Simulation summary

With PBEsol, with HSE06's band energies, we obtain for B1 Cu1 Te2 (#122) (carriers: holes) an acoustic scattering fraction of the p-type resistivity ρ$_{ac}$/ρ (nearest 5%) of 25 % and a hole density-of-states effective mass (HSE06 bands) of 0.38 mₑ.

Calculations on B3 Bi1 C3 Mg3 (#146) with r²SCAN yield an average volume per atom of 13.9 Å3/atom.

With phonons alone in PBEsol, with the spins held in order, at 300 K, we obtain for As4 Ca1 Co4 Gd1 (#123) a phonon-limited electrical resistivity at 300 K of 26.11 μΩ·cm and an electronic mean free path ℓ (300 K, phonon scattering only) of 6.7 nm.

Calculations on InSb3O6 (Ia-3) with r²SCAN+rVV10 yield a ΔE$_{f}$ of -1.30 eV/atom.

Calculations on In1 Se2 Tl1 (#166) (temperature: 600, bands: hse06, carriers: electrons, doping: 19) with strained cells' levels (r²SCAN, without spin-orbit coupling) yield an electron DP constant of 1.8 eV.

Calculations on the (10-14) surface of Ir6Bi5S2 (R-3m) with r²SCAN yield an E$_{vac}$ − E$_{F}$ of 3.88 eV.

With r²SCAN, we obtain for kesterite-type CZGS a lattice contribution to the thermal conductivity along a at 300 K (Boltzmann transport, r2SCAN functional) of 8.29 W m⁻¹ K⁻¹, a b-axis lattice thermal conductivity at 300 K from the Boltzmann transport equation with r2SCAN of 8.29 W m⁻¹ K⁻¹, a r2SCAN BTE lattice thermal conductivity along c at 300 K of 8.15 W m⁻¹ K⁻¹, a Λ$_{50}$ at 300 K (phonon BTE, r2SCAN) of 155.0 nm, a r2SCAN-BTE orientationally averaged lattice thermal conductivity at 300 K in the isotopically pure limit of 8.32 W m⁻¹ K⁻¹ and a relative weight of four-phonon processes in the scattering of heat-conducting phonons at 300 K (r2SCAN Boltzmann transport) of 13.0 %.

With r²SCAN, we obtain for the (023) surface of NiTi2O5 (Cmcm) a γ$_{surf}$ of 0.87 J/m2.